DFT results

At the PBEsol level, AuTh (space group No. 63) ((001) biaxial strain, ε = -1.5%) shows a density of states N(E) averaged over approximately EF ± 0.2 eV of 1.033 states/eV per atom, an average band velocity magnitude at EF of 3.245 10⁵ m/s, a strain energy per atom of 4.234 meV atom⁻¹ and an average in-plane stress (tensile positive) of -1.860 GPa.
At the TPSS level, In4N3As (space group No. 25) shows a density of states N(E) averaged over approximately EF ± 0.2 eV of 0.110 states/eV per atom.
According to PBE, Al2Ca (space group No. 139) has a density of states N(E) averaged over approximately EF ± 0.2 eV of 0.438 states/eV per atom.
According to LDA, WReS3Se (space group P3m1) has a density of states N(E) averaged over approximately EF ± 0.2 eV of 0.388 states/eV per atom.
At the PBE level, NiCu (space group No. 129) shows a density of states N(E) averaged over approximately EF ± 0.2 eV of 1.071 states/eV per atom, an average band velocity magnitude at EF of 2.588 10⁵ m/s, a degree of spin polarisation around EF of -61.94 %, a maximum local spin moment of 0.448 μB, a direction-averaged ωp of 5.500 eV and a ħω_p,ab of 5.644 eV.
At the PBEsol level, NbC2 (space group P6/mmm) shows a density of states N(E) averaged over approximately EF ± 0.2 eV of 0.450 states/eV per atom, an average band velocity magnitude at EF of 8.198 10⁵ m/s, a direction-averaged ωp of 10.30 eV, a ħω_p,ab of 10.17 eV, an unscreened plasma frequency along c of 10.55 eV and a ⟨ρλ⟩ (orientational average) of 4.206 10⁻¹⁶ Ω m².
According to PBE, Zr3CN2 (space group No. 164) (+2.25% uniaxial deformation along [1-100], cell otherwise fixed) has a density of states N(E) averaged over approximately EF ± 0.2 eV of 0.301 states/eV per atom.
At the PBEsol level, MoNbAs4 (space group No. 8) (+1.2% strain applied along the [010] axis) shows a density of states N(E) averaged over approximately EF ± 0.2 eV of 0.485 states/eV per atom, a strain energy per atom of 1.357 meV atom⁻¹ and a uniaxial stress σ (positive in tension) of 1.873 GPa.
At the LDA level, NbSeTe (space group P63mc) shows a density of states N(E) averaged over approximately EF ± 0.2 eV of 1.019 states/eV per atom.
According to PBE, PbCdTi2 (space group No. 47) ((001) biaxial strain, ε = -1.5%) has a density of states N(E) averaged over approximately EF ± 0.2 eV of 0.860 states/eV per atom, an average band velocity magnitude at EF of 2.968 10⁵ m/s, a strain energy per atom of 4.880 meV atom⁻¹ and an average in-plane stress (tensile positive) of -2.647 GPa.
According to rVV10, a nanosheet of MoPtSeTe3 has a density of states N(E) averaged over approximately EF ± 0.2 eV of 0.715 states/eV per atom.
According to r2SCAN, MoTiSr2O6 (space group No. 87) has a density of states N(E) averaged over approximately EF ± 0.2 eV of 0.321 states/eV per atom, a degree of spin polarisation around EF of 67.47 % and a maximum local spin moment of 0.891 μB.